SnGeSb₄Se₄Te₄ (Cm) by HSE06 (remark: doubtful: it includes the strain energy of another functional's geometry) → energy relative to the composition-weighted average of GeSb₂Se₂Te₂ and SnSb₂Se₂Te₂ in their R3m forms 0.147 meV/atom